Within DFT (r2SCAN), Mg2ZnGa [P2_1/m] is found to have an electronic density of states at the Fermi level N(EF) of 0.27 per eV per atom.
Within r2SCAN+U, Mg30CoFeO32 [P4/mmm] is found to have an average Mg Bader charge of 1.74 e, an average Co Bader charge of 1.32 e, an average Fe Bader charge of 1.39 e and an average O Bader charge of -1.72 e.
LaSc2O4 [Fd-3m] was studied in DFT (r2SCAN), where its unscreened Drude plasma energy equals 3.02 eV, its first (lowest) plasmon energy equals 1.50 eV, its width of the transparency window above the plasmon equals 3.74 eV, its percentage of solar radiation absorbed by an opaque slab equals 71 %, its luminous transmittance T_lum for a 10 nm thin film equals 94 % and its mean imaginary part of the interband dielectric function from 800 to 2500 nm equals 1.0.
Within DFT (r2SCAN), ScHfCu4 [P4/mmm] is found to have a θCW of 84 K.